We ran PBEsol on rhombohedral Ba2PI in R-3m and found that its elastic Debye temperature is 177.8 K.
When tetragonal ScIrZn2 in I4/mmm is calculated with vdW-DF3-opt1 (remark: doubtful: it includes the strain energy of another functional's geometry), the formation energy is -0.58 eV per atom.
We ran PBEsol on Au3NbSe2Te2 in Cmm2 (on the lattice of Ag3NbSe2Te2) and found that its lowest optical phonon at the zone centre (negative if imaginary) is 37.94 cm⁻¹.
We ran PBEsol on La4Pt4SbAs3 in Imm2 (remark: without LO-TO splitting) and found that its highest zone-center phonon frequency is 232 cm⁻¹.
We ran PBEsol on BaSrZnWO6 in F-43m and found that its volume is 12.9 Å³ per atom.
We ran HSE06+D3 on trigonal Se in P3121 (+1.5% uniaxial strain along [1-100], other dimensions held) and found that its mean distance to the nearest neighbour is 2.348 Å, its shortest distance from Se to its first shell of neighbours is 2.348 Å and its longest distance from Se to its first shell of neighbours is 2.349 Å.
When hexagonal BaPdO3 in P6_3mc (+2.4% uniaxial strain along [11-20]) is calculated with HSE06, the calculated smallest direct gap is 3.536 eV.
When chalcopyrite MgSiAs2 in I-42d is calculated with PBEsol, the formation energy is -0.29 eV per atom.
We ran SevenNet-l3i5 (machine-learned potential) on orthorhombic TaRuIrAl in Pmmm and found that its lowest optical phonon at the zone centre (negative if imaginary) is 67.11 cm⁻¹.
We ran PBEsol on tetragonal CaCu5Si in P4/mmm and found that its calculated band gap is 0.00 eV.
When monoclinic Rb2LaBiSe4 in P2/m is calculated with r2SCAN, the lattice constant a is 7.603 Å, the lattice constant b is 4.397 Å, the lattice constant c is 8.364 Å, the density is 5.202 g/cm³, the mean distance to the nearest neighbour is 3.113 Å and the β of the conventional cell is 107.7 °.
When monoclinic Pd5Sn in C2/m (+1.5% biaxial strain in the (010) plane) is calculated with PBEsol (remark: without LO-TO splitting), the highest zone-center phonon frequency is 210 cm⁻¹.
When trigonal HfZr2S6 in P-31m is calculated with rVV10, the highest zone-centre vibration of the computed cell is 314.8 cm⁻¹.
When tetragonal Ni2CuSn in I4/mmm (-2% biaxial strain in the (001) plane) is calculated with r2SCAN, the strain normal to the (001) plane is 2.990 %.
When BiSbTe3 in P21/m is calculated with PBEsol, the volume is 34.6 Å³ per atom.
We ran r2SCAN on ZrTi3N2 in Amm2 and found that its formation energy is -1.41 eV per atom.
When trigonal Cs2LiRhBr6 in P-3m1 is calculated with PBEsol, the static dielectric constant is 7.9.
When rhombohedral ordered Cd0.25Zn0.75S in R3m (at 3 GPa) is calculated with r2SCAN, the volume is 20.2 Å³ per atom.
When tetragonal AuInSn in P4_2/mmc is calculated with SCAN+rVV10, the density of states within about 0.2 eV of the Fermi level is 0.288 states/eV per atom and the energy relative to the F-43m structure is 1.42 meV/atom.
When CdZn3S3Te in P3m1 (+0.75% uniaxial strain along [1-100]) is calculated with Stillinger-Weber (force field), the energy relative to the unstrained cell is 0.476 meV/atom and the uniaxial stress, positive in tension is 0.871 GPa.
We ran PBEsol on rhombohedral Sc3Ga2Al2N7 in R-3m and found that its formation energy is -1.27 eV per atom.
We ran r2SCAN on tetragonal Cs2SI4Br2 in I4/mmm and found that its mean electron effective mass is 0.30 electron masses.
When rhombohedral ordered AlP0.6As0.2Sb0.2 in R3m is calculated with SevenNet-0 (machine-learned potential), the volume is 22.9 Å³ per atom.
We ran LDA on tetragonal In2GaP3 in I-4m2 (-2.25% biaxial strain in the (001) plane) and found that its energy relative to the unstrained cell is 8.534 meV/atom and its mean in-plane stress, positive in tension is -2.595 GPa.